Computed values

monoclinic AuRbBr2Cl [C2/m] was studied in r2SCAN+rVV10, where its mass density equals 5.13 g cm⁻³, its decomposition energy (negative if stable) equals -6 meV/atom and its crystal binding energy relative to isolated atoms equals 2.85 eV/atom.

Within r2SCAN, monoclinic Cd5B3O9I [Cm] is found to have a mass density of 5.84 g cm⁻³, a decomposition energy (negative if stable) of 65 meV/atom and a crystal binding energy relative to isolated atoms of 4.58 eV/atom.

tetragonal PbIn6Te2 [I4mm] was studied in r2SCAN, where its mass density equals 6.78 g cm⁻³, its decomposition energy (negative if stable) equals 172 meV/atom, its crystal binding energy relative to isolated atoms equals 2.46 eV/atom and its electronic density of states at the Fermi level N(EF) equals 0.49 per eV per atom.

Within r2SCAN with independent particles and HSE06's gap, where absorption reaches 1 per μm, cubic Al6Sr4O12Te [I-43m] is found to have a threshold energy hν for an absorption coefficient of 1 per micron of 3.79 eV.

triclinic Mo4KS8 [P-1] was studied in r2SCAN+rVV10, where its theoretical band gap equals 0.0 eV.

orthorhombic PtPd2 [Immm] was studied in PBEsol, where its formation energy per atom equals 0.0 eV/atom.

rhombohedral Ca4SiO6 [R-3c] was studied in r2SCAN, where its formation energy per atom equals -3.1 eV/atom.

Within BEEF-vdW, orthorhombic ZnAuCa [Pnma] is found to have a theoretical band gap of 0.0 eV.